DFT results

Q: What does SOGGA give for intermetallic TaWCr₂ [Fm3̄m]?
A: The formation enthalpy is -0.02 eV atom⁻¹.

Task: estimate the DFT (PBEsol) result for Sc2Ru3Ga [Cmmm] (on the lattice of Sc2Ru3Sn).
Answer: mean density of states in a window of roughly ±0.2 eV centred on EF 0.991 states/eV per atom, intraband plasma frequency ωp (isotropic average) 4.902 eV and mean ρ0 × λ over crystal directions 9.076 10⁻¹⁶ Ω m²

Q: What does r2SCAN meta-GGA give for InGaAl2P3Sb [Cm]?
A: The electron effective mass is 0.27 m0.

Task: estimate the rVV10 result for N₂Se₃O [Cc] (remark: doubtful).
Answer: directionally averaged hole effective mass (harmonic mean) 2.320 m0

Task: estimate the HSE06 hybrid DFT result for In₂AlNP₂ [I4̄m2].
Answer: theoretical energy gap 0.76 eV

Q: What does PET-OMat-S (machine-learned potential) give for Fe₂Sb₂O₇ [C2/m] (remark: not the ground state; doubtful: it relaxed to a cell whose proportions differ from the given one's by over 8%)?
A: The volume is 14.8 A^3/atom.

Task: estimate the DFT (PBEsol) result for copper cadmium indium selenide (CuCd₂InSe₄) [Cm].
Answer: frequency of the lowest Γ-point optical mode (negative values denote imaginary frequencies) 35.33 cm-1

Q: What does HSE06 hybrid DFT give for titanium hafnium oxide (TiHfO₄) [I4₁/a] (on the lattice of TiGeO4) (remark: without LO-TO splitting)?
A: The top zone-centre optical mode is 895 cm-1.

Q: What does SevenNet-l3i5 (machine-learned potential) give for strontium silver platinum silicide (SrAgPtSi₂) [I4̄m2] (remark: without LO-TO splitting)?
A: The top zone-centre optical mode is 340 cm-1.

Task: estimate the DFT (PBEsol) result for RbLi₂BN₂ [I4/mmm] (on the lattice of KLi2BN2).
Answer: static k value 9.8

Q: What does HSEsol give for intermetallic MgPd₃Ag₂ [P3̄m1]?
A: The mean density of states in a window of roughly ±0.2 eV centred on EF is 0.162 states/eV per atom.

Task: estimate the HSE06 hybrid DFT result for indium gallium germanide (InGa₂Ge) [P4/mmm].
Answer: formation enthalpy 0.17 eV atom⁻¹

Q: What does DFT-LDA give for CrB-type WB (+1.2% uniaxial strain along [010])?
A: The mean density of states in a window of roughly ±0.2 eV centred on EF is 0.411 states/eV per atom and the mean Fermi speed is 6.565 10⁵ m/s.

Task: estimate the HISS result for tungsten titanium nitride (WTiN) [P2/m].
Answer: theoretical energy gap 0.00 eV

Task: estimate the HSE06 hybrid DFT result for barium strontium nickel silicide (BaSr₃Ni₄Si₄) [I4mm] (at 4 GPa).
Answer: frequency of the lowest Γ-point optical mode (negative values denote imaginary frequencies) 79.02 cm-1

Task: estimate the DFT-LDA result for Si₄C₃Ge [Pmm2] (at 3 GPa).
Answer: mean density of states in a window of roughly ±0.2 eV centred on EF 0.100 states/eV per atom